DFT results

crystal & symmetry & functional & volume [Å³ per atom] \\
\hline
CeNF & R-3m & DFT-PBEsol & 14 \\